Simulation summary

magnesium cadmium zinc oxide (MgCdZnO3) in P1, no. 1, Cm order with 56% unlike pairs / SevenNet-l3i5 (machine-learned potential) / energy relative to the Cm ordering with 50% unlike pairs -20.38 meV per atom
Nb3AsP2 in Cm, Cm order with 25% unlike pairs / DFT (PBE) (remark: doubtful: it includes the strain energy of another functional's geometry) / energy relative to the Cm ordering with 50% unlike pairs -3.464 meV per atom
SnSSe in Cm, Cm order with 42% unlike pairs / SevenNet-l3i5+D3(BJ) (machine-learned potential) / energy relative to the Cm ordering with 50% unlike pairs -0.083 meV per atom
In3P2As in Cm, Cm order with 39% unlike pairs / DFT-LDA (remark: doubtful: it includes the strain energy of another functional's geometry) / energy relative to the Cm ordering with 50% unlike pairs 1.474 meV per atom
W4S5Se3 in Cm, no. 8, Cm order with 25% unlike pairs / GFN1-xTB (tight binding) / energy relative to the Cm ordering with 50% unlike pairs 12.36 meV per atom
gallium aluminum arsenide (Ga2AlAs3) in Cm, no. 8, Cm order with 44% unlike pairs / GFN1-xTB (tight binding) / energy relative to the Cm ordering with 50% unlike pairs 2.005 meV per atom
indium aluminum antimonide (InAl2Sb3) in Cm, no. 8, Cm order with 44% unlike pairs / MACE-MPA-0 (machine-learned potential) / energy relative to the Cm ordering with 50% unlike pairs 6.137 meV per atom
W4S3Se5 in Cm, no. 8, Cm order with 45% unlike pairs / DFT (PBE) (remark: doubtful: it includes the strain energy of another functional's geometry) / energy relative to the Cm ordering with 50% unlike pairs 0.348 meV per atom
gallium aluminum nitride (GaAl2N3) in Cm, no. 8, Cm order with 44% unlike pairs / DFT (PBE) / energy relative to the Cm ordering with 50% unlike pairs 0.839 meV per atom
Sn3Si5Ge8 in Cm, no. 8, Cm order with 54% unlike pairs / GFN1-xTB (tight binding) / energy relative to the Cm ordering with 50% unlike pairs -4.984 meV per atom
magnesium zinc oxide (MgZn2O3) in Cm, no. 8, Cm order with 44% unlike pairs / PBEsol+U (remark: doubtful: it includes the strain energy of another functional's geometry) / energy relative to the Cm ordering with 50% unlike pairs 0.717 meV per atom